Calculated properties

Pb5AuCl12 [C2/m]; r2SCAN+rVV10; Au–Cl nearest-neighbor distance 2.45 angstrom; Pb–Cl nearest-neighbor distance 2.75 angstrom
YCoRuB2 [I-4m2, #119]; r2SCAN; atomic volume 13 Å^3/atom
Y2RhSn [P2_1/m, #11]; r2SCAN (remark: metallic, and in good metals electrons carry most of the heat); K/G 2.40; longitudinal sound velocity 4.21 km/s; shear-wave speed cs 2.18 km/s; vm 2.44 km/s; θD 249 K; minimum lattice thermal conductivity 0.56 W/(m K)
TaPd4In [C2/m]; r2SCAN; In 5p orbital occupancy per atom 2.2; barycentre of the filled part of the In 5p band referenced to the Fermi energy -3.56 eV
TiPd2Au [Pmmn, #59]; r2SCAN; dip position in the reflection spectrum 530 nm; R at the reflectance dip 53 %
TiRu5Al4 [P4/mmm, #123]; r2SCAN; B0 223 GPa
Cs3SmTb2Te6 [C2/m]; r2SCAN+rVV10; electron effective mass 0.46 m₀
Hf2ZrNi3PdAs4 [Pm, #6]; r2SCAN; N(EF) with SOC 0.13 per eV per atom
Y2Ir3ZnSi4 [P-4m2, #115]; r2SCAN; spectral extent of optical hyperbolicity 0.00 eV; average interband contribution to Im(ε) in the 800–2500 nm range 40
Na3Ca2NbS6 [C2/m, #12]; r2SCAN shifted to the HSE06 gap; calculated absorption onset relative to the band gap 0.26 eV; direct absorption edge (α = 10 μm⁻¹) 2.33 eV; direct optical absorption coefficient α at λ = 589 nm 0.15 per μm; photovoltaic efficiency limit of a 0.5 μm film from direct optical transitions 16.9 %
CsK2BSe3 [Pmmn, #59]; r2SCAN+rVV10; hole mass along the a-axis 1.0 m₀; c-axis hole mass mh,c 1.2 m₀; m*h,b 3.7 m₀
C14H32Gd2O28 [P-1, #2]; r2SCAN+rVV10; B0 34 GPa